Computed values

CsRbNaYCl6 (F-43m) / SevenNet-0 (machine-learned potential) (remark: doubtful: the cell and its end members may not have kept one structure) / energy of mixing from Cs2NaYCl6 and Rb2NaYCl6 in the Fm-3m structure: 0.412 meV/atom
Zr2Pd3PtSi4 (C222) / MACE-MPA-0 (machine-learned potential) / shear modulus (Hill average): 59.52 GPa / Young's modulus (Hill average): 160.0 GPa / highest zone-centre vibration of the computed cell: 477.3 cm⁻¹ / Poisson's ratio (Hill average): 0.344 / longitudinal speed of sound in a polycrystal: 5.428 km/s / transverse speed of sound in a polycrystal: 2.646 km/s
Ta3Mo3CN5 (P2) / PET-OMAD-S (machine-learned potential) / energy of formation: -0.89 eV per atom
Nb4GaC2P (P-6m2) / DFT (PBEsol) / elastic constant C33: 306.7 GPa / elastic constant C44: 171.1 GPa / Poisson's ratio (Hill average): 0.252 / longitudinal speed of sound in a polycrystal: 7.063 km/s / transverse speed of sound in a polycrystal: 4.067 km/s / elastic Debye temperature: 560.8 K
CaGeO3 perovskite (Pnma), (001) surface, 5.3 Å film / HSE06 hybrid DFT / computed band gap: 4.06 eV
Hf2CoAl8 (P4/mmm), Va_Al[0] (site 1 of 3), supercell of 33 atoms / HSE12 / density of states within about 0.4 eV of the Fermi level: 0.248 states/eV per atom
Be3Zn3SeTe5 (P3m1), Bi substituting for Te (site 5 of 5), 1 in 15 / HSE06 hybrid DFT (remark: doubtful: it includes the strain energy of another functional's geometry) / substitution energy: 2.14 eV
TiNb2Mo5 (I4/mmm), Cr_Mo (next to 2 Mo, 4 Nb and 2 Ti), with 20% chromium / DFT (PBEsol) / density of states within about 0.4 eV of the Fermi level: 0.882 states/eV per atom
Cs2SnBr2Cl4 (I4/mmm) / DFT (PBEsol) (remark: doubtful: the result may have an error that comes from the set-up or the analysis) / computed widest gap near the Fermi level: 2.334 eV
Mn2FeB2 (P4/mbm) / SevenNet-l3i5 (machine-learned potential) / volume: 8.7 Å³ per atom
Bi2Sb2STe5 (Cm) / SevenNet-l3i5+D3(BJ) (machine-learned potential) / volume: 31.0 Å³ per atom
CsCuC2 (P42/mmc), N_C, 1-in-16 replacement / HSE06 hybrid DFT (remark: doubtful) / net spin moment of the cell: 0.250 μB / largest spin moment on one atom: 0.022 μB
HfZr2NbZn8 (Cm) / r2SCAN meta-GGA / lattice constant a: 8.878 Å / lattice constant b: 5.126 Å / lattice constant c: 8.914 Å
Bi3SeS3 (P21/m), P_Se, 1-in-4 replacement / DFT (PBEsol) / lattice constant a: 8.692 Å / lattice constant b: 3.946 Å / lattice constant c: 11.33 Å / mean distance from the doped site to its 6 nearest neighbours: 2.920 Å / change in volume per atom: -0.989 %
Cd3InAlO6 (R3m), Va_Cd[0] (site 1 of 3), 33-atom supercell, referenced to the pure elements / r2SCAN meta-GGA / defect formation energy: 5.43 eV
Sn3Ge3Si4 (Cm), Al_Ge (next to 1 Ge, 1 Si and 2 Sn), 1-in-9 replacement / DFT-LDA (remark: doubtful: it includes the strain energy of another functional's geometry) / substitution energy: 0.40 eV
MnBiO4 (Cmmm) / HSE06 hybrid DFT / density of states within about 0.2 eV of the Fermi level: 0.126 states/eV per atom / spin polarisation near the Fermi level: 23.17 % / largest spin moment on one atom: 3.304 μB
SrCaMgP2, (110) thin film, thickness ≈ 8 Å, indices referred to the ordered cell, Ba substituted for the outermost Ca / HSE06 hybrid DFT / ionization potential: 2.62 eV
CdSnGe2O6(010) slab (C2/c), t_film = 10.0 Å / HSE12s (remark: doubtful: it includes the strain energy of another functional's geometry) / surface energy: 0.43 J/m²
In4GeS3 (Pmmn) / r2SCAN meta-GGA / volume: 26.0 Å³ per atom
Hf2TiNi (P4/mmm), (110) surface, 8.8 Å film / r2SCAN meta-GGA / work function: 3.85 eV
Mg2SiO4 (P-3m1), Ga_Mg (site 1 of 2), 1-in-12 replacement / vdW-DF-cx / net spin moment of the cell: 1 μB / largest spin moment on one atom: 0.491 μB
Y3VPd12 (P4/mmm) / r2SCAN+SOC / density of states within about 0.4 eV of the Fermi level: 0.481 states/eV per atom
PdP2S6 (C2), nanosheet, 2-layer-thick film / HSE06+D3 / computed band gap: 1.46 eV
PdZn5(110) slab (Amm2), t_film = 4.6 Å / DFT (PBEsol) / mean distance to the nearest neighbour: 2.527 Å / distance between the film's outermost nuclei: 3.478 Å / shortest distance between two atoms: 2.496 Å
SrTeO4 (C2/c) / N12 / shear modulus (Hill average): 41.91 GPa / Young's modulus (Hill average): 104.9 GPa / Poisson's ratio (Hill average): 0.251 / longitudinal speed of sound in a polycrystal: 4.818 km/s / transverse speed of sound in a polycrystal: 2.777 km/s
Mo2CrMn3 (R-3m), Mn_Mo[0], 24-atom supercell, referenced to the pure elements / DFT (PBEsol) / defect formation energy: 0.33 eV
ZrNi2Sn (P63/mmc), (10-10) surface, 11.0 Å film / HISS / work function: 3.56 eV
Mg2Pd9Au (P4/mmm), Mg_Pd[0] (site 1 of 4), 24-atom supercell, referenced to the pure elements / r2SCAN meta-GGA / defect formation energy: -1.63 eV
SrAuSbTe3 (P21/m) / mTASK (remark: doubtful) / hole mass (harmonic mean over directions): 0.563 m_e
CoPd (P-3m1) / MEAM (force field) / volume: 13.0 Å³ per atom
KLaSiSe4 (P21) / sX-LDA / computed widest gap near the Fermi level: 2.691 eV / computed gap between filled and empty levels: 2.691 eV